Simulation summary

At the PBEsol on HSE06 geometries level, the Zr$_{\mathrm{Hf}}$-Si$_{\mathrm{Hf}}$ associate in m-hafnium oxide (charge -1, spin 1/2, about C1 symmetry, nucleus: Hf with 7 O at 2.03 to 2.24 Å, 3.46 Å from the atom with the most spin) shows a site spin magnetisation (Voronoi-cell integration) of 0.011 electrons.
According to r2SCAN on HSE06 geometries, a vanadium-for-silicon substitution in beta-silicon carbide (3C polytype, charge -1, spin 1, about Td symmetry, nucleus: C with 4 Si at 1.87 to 1.89 Å, 4.78 Å from the atom with the most spin, mean of 12 alike) has a site spin magnetisation (Voronoi-cell integration) of 0.001 electrons.